[MS2] Ga2GeS (I-42d), at 4 GPa: mean atomic volume = 21.1 Å³/atom
[DFT (PBEsol)] VNbN2 (P-6): bulk modulus B = 340 GPa
[r2SCAN meta-GGA] Cs2ThBr5I (I4mm), +0.8% uniaxial strain along [100]: mean atomic volume = 42.4 Å³/atom
[r2SCAN meta-GGA] Pd5In (R32), on the lattice of Ag5In: ρλ figure of merit for c-axis transport = 21.70 10⁻¹⁶ Ω m²
[PET-OMat-S (machine-learned potential)] FeZrBa2O6 (Fm-3m): bulk modulus B = 98 GPa
[SCAN] BiLaLi2Te4 (P2/m) (remark: doubtful: it includes the strain energy of another functional's geometry): formation energy = -1.02 eV/atom
[r²SCAN+rVV10] PbSnTe2 (R-3m): mean atomic volume = 32.9 Å³/atom
[r2SCAN meta-GGA] ZnHgSi2P4 (I-4): calculated bandgap = 1.79 eV
[r²SCAN+D3(BJ)] Tl3Pd2 (P-3m1): mean atomic volume = 21.8 Å³/atom
[r2SCAN meta-GGA] ScLaNa2SeS3 (Pm), +1% biaxial strain in the (010) plane: calculated bandgap = 2.28 eV
[HSE06+D3(BJ)] Sn2ZrS3Se3 (P3m1), +1% biaxial strain in the (0001) plane, other dimensions held: calculated bandgap = 1.18 eV
[r²SCAN+rVV10] Cs2KCuF6 (Fm-3m), -2.4% biaxial strain in the (111) plane: mean atomic volume = 17.1 Å³/atom